Simulation summary

copper peroxide (Fd-3m)
functional: DFT-PBEsol
DOS within ~0.4 eV of EF: 1.110 states/eV per atom
max. atomic spin moment ms: 0.000 μ_B